{"compound": "K2PtF4", "space_group": "P4/mmm", "method": "PET-MAD-S 1.6 (machine-learned potential)", "wavenumber of the lowest-lying optical phonon at the Brillouin zone centre (negative if imaginary) [cm⁻¹]": 105.5}
{"compound": "NaAl2S3I", "space_group": "Cm", "method": "PET-MAD-S 1.6 (machine-learned potential)", "bulk modulus K [GPa]": 28}
{"compound": "intermetallic W2Pt3", "space_group": "#139", "method": "r²SCAN", "remark": "without LO-TO splitting", "highest optical phonon frequency at Γ [cm⁻¹]": 192}
{"compound": "silver barium rhenium oxide (AgBa2ReO6)", "space_group": "#225", "method": "PBEsol", "G_VRH [GPa]": 24.46, "Young's modulus (Voigt–Reuss–Hill average) [GPa]": 68.20, "elastic constant C11 [GPa]": 152.4, "elastic constant C12 [GPa]": 85.01, "elastic constant C44 [GPa]": 19.71, "Poisson's ratio (Voigt–Reuss–Hill average)": 0.394}
{"compound": "titanium vanadium carbide (Ti5VC6)", "space_group": "#164", "method": "PBEsol", "bulk modulus K [GPa]": 277}
{"compound": "intermetallic TiNbAl2", "space_group": "#123", "method": "PET-OMAD-S (machine-learned potential)", "bulk modulus K [GPa]": 118}
{"compound": "calcium indium tin hydride (CaInSnH)", "space_group": "#156", "method": "r²SCAN", "directionally averaged hole effective mass (harmonic mean) [m_0]": 0.114}
{"compound": "Ca2AuO2Br", "space_group": "R-3m", "system": "-4.5% biaxial strain in the (0001) plane, other dimensions held", "method": "r²SCAN", "static dielectric constant ε0": 7.7}
{"compound": "intermetallic Mg3Hf4Zr2", "space_group": "#2", "method": "r²SCAN", "density of states within about 0.4 eV of the Fermi energy [states/eV per atom]": 0.630, "G_VRH [GPa]": 51.61, "Young's modulus (Voigt–Reuss–Hill average) [GPa]": 126.9, "frequency of the highest optical mode at Γ in the computed cell [cm⁻¹]": 247.8, "ΔE_mix vs. R-3m MgZr2 and R-3m MgHf2 [meV per atom]": 2.701, "Poisson's ratio (Voigt–Reuss–Hill average)": 0.229}
{"compound": "scandium zirconium indium oxide (Sc2ZrInO)", "space_group": "#123", "method": "vdW-DF2", "density of states within about 0.4 eV of the Fermi energy [states/eV per atom]": 0.845}
{"compound": "CsBC", "space_group": "P-6m2", "method": "PBEsol+D3(BJ)", "elastic constant C33 [GPa]": 218.6, "elastic constant C44 [GPa]": 45.15, "Poisson's ratio (Voigt–Reuss–Hill average)": 0.206, "vL (polycrystal) [km s⁻¹]": 6.239, "vt (polycrystal) [km s⁻¹]": 3.796, "Debye temperature ΘD from the average sound velocity [K]": 515.1}
{"compound": "MnAlSn", "space_group": "I4mm", "method": "LDA", "ΔHf [eV atom⁻¹]": 0.08}
{"compound": "hafnium ruthenium vanadium nitride (HfRuVN3)", "space_group": "#44", "method": "PET-OMat-S (machine-learned potential)", "remark": "doubtful: the cell is unstable against strain in DFT", "bulk modulus K [GPa]": 238}
{"compound": "ruthenium palladium oxide (RuPdO2)", "space_group": "#166", "method": "r²SCAN", "product of resistivity and electron mean free path in the ab plane [10⁻¹⁶ Ω m²]": 6.677}
{"compound": "zinc tungsten nitride (ZnWN2)", "space_group": "#194", "system": "-1.5% (10-10) biaxial strain", "method": "PBEsol", "E_strain [meV per atom]": 8.983, "average in-plane normal stress (+ tensile, − compressive) [GPa]": -9.101}
{"compound": "Cd2PbHgSTe3", "space_group": "Pm", "method": "PET-OMAD-S (machine-learned potential)", "mean atomic volume [A^3/atom]": 34.5}
{"compound": "Sr2Li2SSeF2", "space_group": "#99", "method": "PBEsol", "mean atomic volume [A^3/atom]": 17.8}
{"compound": "zinc hafnium nitride (ZnHfN2)", "space_group": "#122", "system": "+2.4% (001) biaxial strain", "method": "r²SCAN+D3(BJ)", "mean atomic volume [A^3/atom]": 13.5}
{"compound": "intermetallic BaCdAg2Zn", "space_group": "#22", "method": "PBEsol", "remark": "doubtful: it relaxed to a cell whose proportions differ from the given one's by over 8%", "bulk modulus K [GPa]": 51}
{"compound": "scandium indium gallium nitride (Sc3In2GaN6)", "space_group": "#38", "method": "PBEsol", "remark": "without LO-TO splitting", "highest optical phonon frequency at Γ [cm⁻¹]": 604}
{"compound": "intermetallic TaW5", "space_group": "#164", "method": "PBEsol", "300 K lattice-scattering resistivity in the basal plane [μΩ cm]": 3.995, "c-axis resistivity due to electron-phonon scattering at 300 K [μΩ cm]": 4.181, "e-ph coupling constant": 0.196, "300 K electron mean free path [nm]": 24.72}
{"compound": "intermetallic TaMo5", "space_group": "#10", "method": "AM05", "calculated bandgap energy [eV]": 0.00}
{"compound": "barium yttrium zirconium oxide (Ba2YZrO6)", "space_group": "#12", "method": "GAM", "mean atomic volume [A^3/atom]": 16.4}
{"compound": "intermetallic TaCu2", "space_group": "#69", "method": "HSE06", "density of states within about 0.4 eV of the Fermi energy [states/eV per atom]": 0.589, "frequency of the highest optical mode at Γ in the computed cell [cm⁻¹]": 216.3}
{"compound": "strontium tin lead silicide (Sr2SnPbSi)", "space_group": "#6", "method": "r²SCAN", "remark": "without LO-TO splitting", "highest optical phonon frequency at Γ [cm⁻¹]": 283}
{"compound": "intermetallic Ca2CuZn3", "space_group": "#166", "method": "PET-MAD-S 1.6 (machine-learned potential)", "mean atomic volume [A^3/atom]": 19.0}
{"compound": "titanium molybdenum palladium germanide (Ti2MoPd3Ge3)", "space_group": "#38", "method": "r²SCAN+SOC", "calculated bandgap energy [eV]": 0.00}
{"compound": "Ta3Ir2In3", "space_group": "P-62m", "method": "HSE06", "calculated bandgap energy [eV]": 0.00}
{"compound": "Ba3S2Se", "space_group": "#164", "method": "revTPSS", "conduction-band effective mass [m_0]": 0.42}
{"compound": "BaCaSbF", "space_group": "#129", "method": "BEEF-vdW", "wavenumber of the lowest-lying optical phonon at the Brillouin zone centre (negative if imaginary) [cm⁻¹]": 38.13}
{"compound": "FrK3Br4", "space_group": "Cmmm", "method": "rMGGAC", "calculated bandgap energy [eV]": 5.47}
{"compound": "intermetallic Mg2LaAg2", "space_group": "#139", "method": "PBEsol", "remark": "without LO-TO splitting", "highest optical phonon frequency at Γ [cm⁻¹]": 278}